First-principles data

| Formula | Space group | System | Method | Remark | Result | experiment |
|---|---|---|---|---|---|---|
| Hf$_{3}$Rh$_{6}$Zn$_{2}$Ga | #71 | - | PET-MAD-S 1.6 (machine-learned potential) | - | incompressibility 204 GPa | - |
| Hf2MoPd | P4/mmm | - | DFT (PBEsol) | - | enthalpy of formation -0.45 eV/atom | - |
| SrPAs | #63 | - | HSE06 hybrid DFT | - | theoretical energy band gap 0.00 eV | - |
| ScZr2Al | I-4m2 | - | M06-SX | - | theoretical energy band gap 0.00 eV | - |
| LiAlSi2O6 | C222 | - | HSE06 hybrid DFT | - | enthalpy of formation -2.98 eV/atom | LiAlSi2O6 (spodumene, C2/c): formation enthalpy = -3045 kJ/mol, or -3.1558 eV/atom (298 K) |
| rutile GeO2 | P42/mnm | +2% uniaxial strain along [110] | DFT-LDA | without LO-TO splitting | highest optical phonon frequency at Γ 824 cm^-1 | unstrained GeO2 (rutile, P42/mnm): highest zone-centre phonon = 870 cm⁻¹ (single crystal, B2g, Raman) |
| KBrCl$_{2}$ | #166 | - | HSE06 hybrid DFT | - | enthalpy of formation -1.11 eV/atom | - |
| LaO$_{2}$ | #38 | - | r2SCAN meta-GGA | without LO-TO splitting | highest optical phonon frequency at Γ 843 cm^-1 | - |